When Cs2ZnGe3S8 (P2_1/c, #14) is calculated with HSEsol (remark: it relaxed far from the starting structure), the calculated band-gap energy is 3.31 eV. As measured, Cs2ZnGe3S8 (phase not stated) has a band gap of 3.32 eV.
We ran DFT (r2SCAN) on CeRhIn5 (P4/mmm, #123) and found that its atomic volume is 23.7 Å^3/atom.
When chalcopyrite AgInS2 (I-42d) is calculated with hybrid DFT (HSE06), the E_form is -0.56 eV/atom.
When defect chalcopyrite cadmium indium telluride (I-4, #82) is calculated with HSE06+D3, the lattice parameter along the a axis is 6.185 Å and the c is 12.265 Å. Measurements on it find a = 6.205, c = 12.41 Å (defect chalcopyrite, 298 K).